At the CAM-B3LYP level, SrSnOSe2 (space group P2_12_12_1) shows a calculated band gap of 5.25 eV.